First-principles data

Compound  Space group  Case  Method  Remark  Result
LaZn3Al  I4mm  at 8 GPa  DFT-PBEsol  -  density of states within about 0.2 eV of the Fermi level 0.434 states/eV per atom
Ti4Te5S  C2/m  on the lattice of Zr4Te5S  BEEF-vdW  -  density of states within about 0.2 eV of the Fermi level 0.621 states/eV per atom
CoSnAl2  Cmcm  on the lattice of CoGaAl2  DFT-r2SCAN  -  density of states within about 0.2 eV of the Fermi level 0.384 states/eV per atom; shear modulus (Hill average) 62.47 GPa; Young's modulus (Hill average) 169.6 GPa; Poisson's ratio (Hill average) 0.357; longitudinal speed of sound in a polycrystal 6.353 km/s; transverse speed of sound in a polycrystal 2.995 km/s
NbPt7  No. 225  -  DFT-r2SCAN  -  density of states within about 0.2 eV of the Fermi level 0.947 states/eV per atom
BaNbAs2  No. 166  -  OFR2  -  density of states within about 0.2 eV of the Fermi level 0.696 states/eV per atom; mean Fermi velocity 3.186 10⁵ m/s
TaCu5Au4  No. 12  -  DFT-PBEsol  -  density of states within about 0.2 eV of the Fermi level 0.313 states/eV per atom
MgPd4Ag4  I4/mmm  +3% biaxial strain in the (110) plane  LAK  -  density of states within about 0.2 eV of the Fermi level 0.292 states/eV per atom
PbGeSi  P-3m1  -  HISS  -  density of states within about 0.2 eV of the Fermi level 0.389 states/eV per atom
Ti2MnPt2CuAl2  No. 115  -  DFT-r2SCAN  -  density of states within about 0.2 eV of the Fermi level 0.276 states/eV per atom; shear modulus (Hill average) 85.79 GPa; Young's modulus (Hill average) 224.2 GPa; elastic constant C11 330.8 GPa; elastic constant C12 92.14 GPa; elastic constant C13 158.5 GPa
Ba2Pt3CuSn4  No. 115  at 0.5 GPa  DFT-HSE06  -  density of states within about 0.2 eV of the Fermi level 0.413 states/eV per atom
CrFe2Rh  No. 119  -  optB86b-vdW  doubtful  density of states within about 0.2 eV of the Fermi level 1.075 states/eV per atom; mean Fermi velocity 2.835 10⁵ m/s; spin polarisation near the Fermi level -21.42 %; largest spin moment on one atom 2.140 μB
Co3Pt2  No. 164  -0.75% biaxial strain in the (0001) plane  WC  -  density of states within about 0.2 eV of the Fermi level 0.933 states/eV per atom; spin polarisation near the Fermi level -36.70 %; largest spin moment on one atom 1.857 μB